| Crystal | Symmetry | Method | Result |
|---|---|---|---|
| AuNi2In | I-4m2 | r²SCAN | electronic DOS in a window of about ±0.2 eV centered on the Fermi energy 0.567 states/eV per atom; Fermi velocity averaged over the Fermi surface 4.873 10⁵ m/s; Drude plasma energy ħω_p averaged over directions 5.280 eV; ħω_p,ab 4.689 eV; ħω_p,c 6.298 eV; orientationally averaged ρλ figure of merit 10.13 10⁻¹⁶ Ω m² |
| BaZnAuGa2 | No. 44 | GGA-PBEsol | calculated energy band gap 0.0 eV |